Crystal	System	Functional	Quadrupole coupling eQVzz/h of ¹¹⁵In [MHz]	Net spin on the atom (in its Voronoi cell) [electrons]
cubic In2O3	O interstitial, charge +1, spin 1/2, about C1 symmetry, nucleus: In with 6 O at 2.16 to 2.23 Å, 4.69 Å from the atom with the most spin	DD-PBE0 on HSE06 geometries	149	0.000